DFT results

When tetragonal P42/nmc ZrO$_2$ with N occupying 6.25% of anion sites and compensating V_O on 3.12% of O sites (Zr$_{32}$O$_{58}$N$_4$ supercell, zero stress) is calculated with r²SCAN+rVV10, the crystallographic density is 6.064 g/cm³ and the effective polar phonon frequency ω$_{eff}$ is 229 cm-1.
We ran harmonic transition-state theory on RPBE//rev-vdW-DF2 on the dissociation of adsorbed CH$_2$CCH$_2$ into adsorbed CH$_2$CCH and H on Cu(111) and found that its log10 of the backward rate constant in site⁻¹ s⁻¹ at 300 °C and unit coverages is 5.0 and its log₁₀ of the surface reaction probability per collision from the gas phase at 300 °C is -15.9.
When Mo(CO)5/MoSi2(110) (tetragonal phase, Mo/Si-terminated) is calculated with RPBE//rev-vdW-DF2 (remark: the same calculation in rev-vdW-DF2 missed its lab check; a pose with a barely broken bond is lower; some starts fell apart, so it may be short-lived), the formation energy relative to Mo(s), CH$_4$(g), H$_2$O(g) and H$_2$(g) is 9.16 eV.
When an O atom (neighbours Zn at 2.00 Å (which has 4 O), Zn at 2.07 Å (4 O), In at 2.13 Å (3 O), In at 2.22 Å (5 O); 5.96 Å from the defect) at an O vacancy holding one H (charge 0; as H on metal; the missing O was bonded to 4 Zn; nearest metals Zn at 1.7 Å, Zn at 1.8 Å, Zn at 2.3 Å, Zn at 3.2 Å and Zn at 3.4 Å) in amorphous In-Zn oxide (In:Zn = 1:2) is calculated with LAK on r²SCAN geometries (remark: not checked against measurements; a learned potential made the glass; this form is never the stable one in HSE06), the A$_{iso}$(¹⁷O) is -49.6 MHz, the smallest-magnitude principal value of the ¹⁷O hyperfine tensor is -37.8 MHz, the ¹⁷O hyperfine principal value (intermediate in magnitude) is -38.5 MHz and the ¹⁷O hyperfine principal value (largest in magnitude) is -72.6 MHz.
When an isolated pair of neutral Mn and Te atoms (lowest electronic state found, positive if the Te end is positive) is calculated with scalar-relativistic r²SCAN, the dipole moment μ at an interatomic distance of 0.7 Å is -0.72 D, the dipole moment μ at an interatomic distance of 0.8 Å is -3.29 D, the dipole moment μ at an interatomic distance of 0.9 Å is -2.63 D, the dipole moment μ at an interatomic distance of 1 Å is -0.61 D, the dipole moment μ at an interatomic distance of 1.1 Å is -0.61 D and the dipole moment μ at an interatomic distance of 1.2 Å is -0.62 D.
When hexagonal close-packed Mg is calculated with RPBE + Boltzmann transport, the phonon-limited electron mean free path at 295 K along the a axis, calculated as ρλ divided by the phonon-limited resistivity is 23.3 nm, the c-axis electron mean free path at 295 K, ρλ/ρ$_{ph}$ is 25.1 nm, the current-weighted electron MFP along a at 295 K is 24.7 nm and the λ$_e$ along c (current-weighted, T = 295 K) is 26.1 nm.
We ran rev-vdW-DF2 on the reaction Ru(C6H6)(chd)(g) + 12 O2(g) → Ru(s) + 12 CO2(g) + 7 H2(g) (chd: 1,3-cyclohexadiene) (remark: this method missed its lab check, putting depositions too far uphill) and found that its electronic energy of reaction is -48.17 eV, its ΔG$_{rxn}$ (200 °C, each gas at 1 bar) is -52.30 eV, its ΔG$_{rxn}$ (300 °C, each gas at 1 bar) is -52.98 eV and its ΔG$_{rxn}$ (400 °C, each gas at 1 bar) is -53.67 eV.
We ran DFT-r2SCAN on a Ga atom (bonded to 4 O; 3.97 Å from the defect) at an O vacancy (charge 0; the missing O was bonded to 2 Ga and 1 Zn; nearest metals Ga at 1.5 Å, Ga at 1.8 Å, Ga at 3.2 Å, Zn at 3.3 Å and Zn at 3.4 Å) in non-crystalline In–Ga–Zn oxide with [In]:[Ga]:[Zn] = 1:1:2 (remark: such values missed their lab check; a learned potential made the glass; includes a lasting rearrangement of the glass) and found that its C_Q (e²qQ/h) of ⁷¹Ga is -25.3 MHz and its asymmetry parameter η of the electric field gradient tensor is 0.51.
We ran RPBE on r²SCAN+rVV10 geometries on single Sn atom on free-standing ML 1T-SnS$_2$ with a top-bottom S vacancy pair at the shortest possible separation (remark: the same calculation in r2SCAN+rVV10 missed its lab check) and found that its adsorption energy at the most stable site, relative to the isolated atom (positive = bound) is 2.85 eV, its energy at the penetration transition state, referenced to the free atom is -1.32 eV, its lowest-energy-site energy with respect to an adatom on the pristine monolayer is -0.91 eV and its energy change from an adatom on the pristine sheet to the transition state for crossing the sheet is 0.63 eV.
When wurtzite AlN with Mg on 37.5% of the cation sites and W on 12.5% of the cation sites (stress-free, one quasi-random Al24Mg18W6N48 cell) is calculated with DFT-HSE06 (remark: this method missed its lab check), the calculated electronic band gap (counting any defect levels) is 1.09 eV.
We ran DD-PBE0 on HSE06 geometries on a Ti interstitial defect in monoclinic HfO$_2$ [P2$_1$/c, #14] (charge +1, spin 1/2, about Ci symmetry, nucleus: O with 4 Hf at 2.14 to 2.24 Å, 4.81 Å from the atom with the most spin, mean of 2 alike) and found that its isotropic ¹⁷O HFCC is -1.16 MHz, its ¹⁷O anisotropic HFCC A$_{aniso}$ (A∥ = A$_{iso}$ + 2A_aniso) is -0.27 MHz, its nuclear quadrupole coupling constant of ¹⁷O is -0.77 MHz and its net spin within the atom's Voronoi cell is 0.001 electrons.
When the etch step (*O)3SiCl + HF(g) + H2O(g) → (*O)3SiF + HCl(g) + H2O(g) (HF replacing Cl, with H2O as the proton's relay) on α-cristobalite SiO$_2$(101) surface with a coverage of 4.9 Cl/nm² (lateral cell size: 1.63 nm²) is calculated with transition-state theory on HSE06-D3(BJ)//r²SCAN+rVV10 with a CCSD(T) cluster correction (remark: r2SCAN+rVV10 missed its lab check on barriers; a higher saddle may lie on the way), the common logarithm of the rate coefficient in s⁻¹ for crossing the barrier from the adsorbed state at 25 °C is -6.0, the common logarithm of the rate coefficient in s⁻¹ for crossing the barrier from the adsorbed state at 250 °C is 0.8 and the common logarithm of the rate coefficient in s⁻¹ for crossing the barrier from the adsorbed state at 600 °C is 4.4.
When transition state 1 of the aqueous Si(NH$_2$)F$_2$-NHSiH$_3$ + HF reaction (Si-N cleavage, silicon nitride cluster model) (3 further explicit waters, etchant at 1 mol/L, associative path; at this point: Si-F forms and 4 H transfers) is calculated with ωB97M-V/SMD//B3LYP-D4, the Wiberg bond order between the central Si and the leaving N is 0.81, the q$_{IAO}$(central Si) is 1.94 e, the IAO charge on the leaving N is -1.20 e and the Wiberg bond order of the Si–F bond being formed is 0.14.
When the bcc Mo(110) / MnP-type PtSi(010) junction (lower crystal first, 14:3 ratio of surface cells, max. strain 2.1%, 6° between close-packed directions of adjacent crystals) is calculated with PBEsol + spin-orbit coupling + Landauer transport (remark: the same calculation in r2SCAN missed its lab check on sharp joins of pure metals; an idealized interface), the area-specific resistance is 2.58 fΩ m², the average probability that an electron coming from the lower Mo is reflected is 79.9 %, the average electron reflection probability on incidence from the upper PtSi is 41.2 % and the Landauer conductance per unit area is 0.2342 ×10¹⁵ S/m².
We ran RPBE//rev-vdW-DF2 on CH2C(O)CHC(C)O adsorbed on Rh(211) (remark: the same calculation in rev-vdW-DF2 missed its lab check) and found that its ΔE$_{form}$ with CH$_4$, H$_2$O and H$_2$ gases as the energy reference is 7.57 eV.
We ran DFT-r2SCAN on Ga1 N1 [P6$_3$mc, #186] (WZ, [2-1-10] compression, other σ$_{ij}$ = 0) (remark: not checked against measurements; in r2SCAN an instability sets in before the peak) and found that its normalised ideal strength σ$_{id}$/E is 0.534.
We ran DFT (LDA) on anatase TiO2 ((001) film clamped to the lattice of SrVO3, space group I41/amd, the ideal anatase cell's axes a ≤ b, single domain at 0 K and fixed strain) (remark: the same calculation in r2SCAN+rVV10 missed its lab check) and found that its average static dielectric constant is 52.6, its through-thickness static relative permittivity is 27.2, its static dielectric constant along a is 65.3, its static κ along the b axis is 65.3 and its static permittivity parallel to the c axis is 27.2.
When the step edge parallel to [1-10] between (110) terraces of Al1 Ni1 [Pm-3m, #221] ((2 2 -1) vicinal model, 5.7 Å terrace width, non-reconstructed one-layer step, energetically preferred edge termination in PBEsol halfway between the chemical potential limits, 7-coordinate Al as its lowest-coordinated atom, aluminum surplus of 0.5 atoms per edge repeat referenced to crystal and terraces) is calculated with RPBE on rescaled PBEsol geometries (remark: the same calculation in r2SCAN+rVV10 missed its lab check), the step-edge formation energy per repeat (Δμ at the centre of the window between the elemental limits) is 501 meV, the step energy per unit length at chemical potentials midway between the pure-element limits is 121.6 meV/Å, the ledge energy per edge period in equilibrium with a pure nickel reservoir is 823 meV and the ledge energy per edge period in equilibrium with a pure aluminum reservoir is 179 meV.
We ran r²SCAN+rVV10 on a vacuum-separated ZrO$_2$ (111) slab containing 5 cation planes and constructed from the non-centrosymmetric orthorhombic structure (space group Pca2_1) (bulk P along [001], HF surface density of 1 per 46 Å² on each of the two faces) (remark: not checked against measurements; it may have no barrier to the lower form; sensitive to the arrangement of H; only metastable; the k-mesh can miss a band edge) and found that its ionisation energy of the positively polarised face is 6.24 eV, its ionization potential (IP) of the negative polar face is 7.72 eV, its χ (P⁺ surface) is 3.16 eV, its electron affinity (negative polarization face) is 4.64 eV and its calculated electronic band gap (counting any surface states) is 3.08 eV.
We ran r²SCAN + transition-state theory with r²SCAN vibrations on Al3V [I4/mmm] (0.2 at.% excess V, D022 structure) (remark: this method missed its lab check on diffusion in compounds; a lower path may exist) and found that its E$_a$ of the formula-unit net-transport diffusivity (not tracer) at 300 °C, ∥ c is 2.83 eV, its log10 of the mass-transport (not tracer) diffusion coefficient of whole formula units in cm²/s at 100 °C along the c axis is -40.6, its log10 of the mass-transport (not tracer) diffusion coefficient of whole formula units in cm²/s at 300 °C along the c axis is -27.2, its log10 of the mass-transport (not tracer) diffusion coefficient of whole formula units in cm²/s at 400 °C along the c axis is -23.6, its pre-exponential factor of the net-transport (non-tracer) diffusion coefficient of whole formula units along the c axis is 0.004 cm²/s and its diffusional activation volume, net transport of stoichiometric formula units rather than tracer, c direction is 1.02 atomic volumes.
When an Y-for-Ga substitution in zinc-blende GaP [F-43m, #216] (neutral defects at 1e20 cm⁻³) is calculated with PBEsol (partly with r²SCAN force constants) + T-matrix and Boltzmann transport (remark: the same calculation in r2SCAN missed its lab check; from a small supercell, whose images affect the defect strongly), the phonon thermal conductivity at 300 K with the defect's mass mismatch but unchanged force constants is 83.5 W/(m·K) and the lattice thermal conductivity at 300 K with defect scattering from force-constant changes only is 31.2 W/(m·K).
When gaseous FeOF2⁻ (sextet, anion of: difluorooxoiron) is calculated with ωB97X-D3(BJ), the Fe-O internuclear distance is 1.684 Å, the distance from the iron centre to a ligand fluorine atom is 1.869 Å, the angle between two Fe–F bonds is 111 degrees and the fluorine–iron–oxygen angle is 125 degrees.
We ran DFT-PBEsol on single-layer NbOI$_2$ with the NbOI$_2$ structure (under -4% biaxial strain, relaxed from a polar initial structure) (remark: not checked against measurements; it has no polar well) and found that its absolute VBM position (referenced to the vacuum above) is -4.895 eV and its conduction band edge E$_c$ relative to the vacuum level on the upper side is -4.496 eV.
We ran ωB97X-D3(BJ) (ωB97X-V for some structures) on the gas-phase reaction MoOF4 + Si(OH)(OSiH3)3 → Mo(OSi(OSiH3)3)(OH)F4 (second reactant: a molecular model of a lone silanol; surface modeled: silica) and found that its activation entropy at 298 K and 1 bar relative to the separated reactants on the singlet surface is -194.8 J/(mol K) and its zero-point energy correction to the activation enthalpy from separated reactants (singlet pathway) is -5.7 kJ/mol.
We ran r²SCAN+rVV10 on Hf(NEt2)4 adsorbed on 4H-SiC(0001), with one OH on each top Si atom (coverage 0.56 per nm², intact) (remark: an idealized termination) and found that its adsorbate net charge from Bader analysis is 0.03 e and its vacuum level shift upon adsorption is -0.06 eV.
We ran r²SCAN ΔSCF on r²SCAN+rVV10 geometries on an O atom (in CO; bonded to C) of the adsorbed product of the step Ru(dmbd)(CO)3 → Ru(dmbd)(CO)2* + CO* (dmbd = 2,3-dimethylbutadiene) on bare Al(111) (coverage 0.91 per nm²) (remark: not checked against measurements; the product may have lower forms) and found that its vacuum-referenced O 1s BE shift (WF of the adsorbate-free surface added) from O bound to C in Ru(DMBD)(CO)$_3$ vapor is -2.50 eV, its initial-state part of the O 1s shift (relative to O bonded to C in gaseous Ru(dmbd)(CO)3, after adding the adsorbate-free surface's work function) is 0.66 eV and its final-state (screening) part of the O 1s shift (relative to O bonded to C in gaseous Ru(dmbd)(CO)3, after adding the adsorbate-free surface's work function) is -3.16 eV.
We ran DFT-HSE06 on the C interstitial near the SiO$_2$/4H-SiC(11-20) interface (0.9 Å into the 4H-SiC from interface 1, bonded to 1 C + 2 Si at charge +2, bonded to 1 C + 3 Si at charge -2) (remark: one site in one model; one charge is only metastable; the defect moves or rebonds away from this site; this method missed its lab check) and found that its Franck–Condon level for +2 → +1 above the valence band top of 4H-SiC is 0.46 eV, its reorganisation energy released in charge state +1 after vertical charge transition from +2 is 0.52 eV, its Franck–Condon level for +1 → +2 above the valence band top of 4H-SiC is -0.21 eV, its reorganisation energy released in charge state +2 after vertical charge transition from +1 is 0.15 eV and its configuration coordinate displacement ΔQ for the +2/+1 transition is 2.0 amu^½ Å.
When the reaction Ir(Cp)* → Ir* + (Cp)* on Ir(111) is calculated with RPBE//rev-vdW-DF2 (remark: this method puts whole depositions too far uphill), the reaction energy relative to isolated adsorbed species, without coadsorbate interactions is 1.27 eV.
We ran r²SCAN on HSE06 geometries on the vacancy-B pair ($\mathrm{V_{N}}$–$\mathrm{B_{Si}}$) in sinoite (Si$_2$N$_2$O) (charge -1, spin 1/2, about C1 symmetry, nucleus: Si with 1 O at 1.64 Å and 3 N at 1.71 to 1.75 Å, 4.84 Å from the atom with the most spin) (remark: this charge is never the stable one; the isotropic part lacks core polarization) and found that its isotropic part of the ²⁹Si hyperfine tensor is -26.0 MHz and its anisotropic ²⁹Si hyperfine constant b (A∥ = a + 2b) is -1.74 MHz.
When a Zn atom (bonded to 4 O; to 5 O without the defect; 3.02 Å from the defect) at interstitial H (charge +1; as a hydroxyl; nearest metals Ga at 2.5 Å, Ga at 2.5 Å, Zn at 2.5 Å, Zn at 2.5 Å and Ga at 2.6 Å) in amorphous Ga-Zn oxide (Ga:Zn = 5:1) is calculated with DFT-r2SCAN (remark: such values missed their lab check; a learned potential made the glass; includes a lasting rearrangement of the glass), the C_Q(⁶⁷Zn) is 15.4 MHz and the asymmetry parameter η of the electric field gradient tensor is 0.56.
When GaEt3 adsorbed on Mo(110), with half a layer of O in threefold hollows (2×1) (adsorbed without dissociation, 0.89/nm²) is calculated with r²SCAN+rVV10 (remark: at best metastable, as a reacted form is lower in r2SCAN+rVV10), the surface distortion energy is 0.06 eV, the molecular deformation energy on adsorption is 0.23 eV, the adsorbate-surface interaction energy E$_{int}$ at the adsorbed geometry is -1.59 eV and the nonlocal vdW term of the adsorption energy is -0.76 eV.
When polar orthorhombic (Pca21) ZrO2 with V on 12.5% of the cation sites and compensating vacancies on 3.12% of the cation sites (stress-free, one quasi-random Zr27V4O64 cell, uniform polarization reversal with the polar and spacer layers swapping roles) is calculated with DFT-PBEsol (remark: not checked against measurements), the ferroelectric switching barrier is 51.2 meV per formula unit, the end-point energy difference of the switching path (final minus initial) at fixed dopant arrangement is 21.6 meV per formula unit and the c-axis spontaneous polarization, half the polarization change on switching is 44.4 μC/cm².